Simulation summary

tetragonal Be2SnSiP4(101) surface (I-4) | r²SCAN (remark: may be polar) | surface energy: 1.22 J/m2
monoclinic LiYbYWO6(011) surface (P21) | r²SCAN (remark: may be polar) | surface energy: 1.02 J/m2
stannite Cu2ZnSiTe4(001) surface | r²SCAN (remark: may be polar) | surface energy: 0.91 J/m2
monoclinic PtCuBe2(011) surface (P21) | r²SCAN | surface energy: 1.64 J/m2
trigonal LiSbTe2(01-12) surface (P-3m1) | r2SCAN+rVV10 | surface energy: 0.38 J/m2
V6TcRh (I4/mmm), (114) surface | r²SCAN | surface energy: 2.99 J/m2
Sn4SbTe2 (R3m), (0001) surface | r²SCAN | surface energy: 0.11 J/m2
monoclinic Rb2CrSe3(010) surface (C2/m) | r2SCAN+rVV10 | surface energy: 0.26 J/m2
orthorhombic MoOsB2(101) surface (Imm2) | GGA-PBEsol | surface energy: 3.02 J/m2
monoclinic ZnTeO4(100) surface (P2/c) | r²SCAN | surface energy: 0.92 J/m2
orthorhombic HfNiCu2(001) surface (Pmmn), no spin | r²SCAN | surface energy: 1.90 J/m2
monoclinic Sr29Ac2O32(11-1) surface (C2/m) | r²SCAN (remark: may be polar) | surface energy: 0.97 J/m2
tetragonal KGaSe2(110) surface (I-4m2) | r2SCAN+rVV10 (remark: may be polar) | surface energy: 0.95 J/m2
Ni3CuN (Pm-3m), (211) surface | r²SCAN | surface energy: 2.04 J/m2
orthorhombic Mg2Nb5Ir5Zn3Sb2(100) surface (Imm2) | r²SCAN | surface energy: 1.89 J/m2
Sc2ZrGe3 (Pnma), (010) surface | r²SCAN | surface energy: 1.13 J/m2
triclinic GdAgHg7Cd3Te4Se8(100) surface (P1) | r2SCAN+rVV10 | surface energy: 0.27 J/m2
cubic LiMgCuAl(331) surface (F-43m) | r²SCAN | surface energy: 1.07 J/m2
triclinic Sc2ZrMoN4(121) surface (P-1) | r²SCAN | surface energy: 1.44 J/m2
hexagonal Zn2ScGaO5(11-20) surface (P63/mmc) | r²SCAN | surface energy: 1.28 J/m2
triclinic ScAlGe3O9(2-41) surface (P-1) | r²SCAN | surface energy: 1.30 J/m2
CaAl3 (P63/mmc), (20-21) surface | r²SCAN | surface energy: 0.92 J/m2
Gd12CuIn3O24 (R-3), (12-32) surface | r²SCAN | surface energy: 1.49 J/m2
monoclinic Co2Ge3(31-3) surface (C2/c) | r²SCAN | surface energy: 1.27 J/m2